An In atom (bonded to 5 O; 3.79 Å from the defect) at an O vacancy holding two H (charge 0; as two H on metals; the missing O was bonded to 1 Ga and 2 Zn; nearest metals Zn at 1.7 Å, Ga at 2.2 Å, Zn at 2.6 Å, Zn at 3.3 Å and Ga at 3.7 Å) in low-density amorphous structure of InGaZnO4 at 5.53 grams per cubic centimetre was studied in r²SCAN (remark: such values missed their lab check, which had only other elements; a learned potential made the glass; includes a lasting rearrangement of the glass), where its quadrupole coupling C_Q of ¹¹⁵In equals -186 MHz and its field-gradient asymmetry η equals 0.46.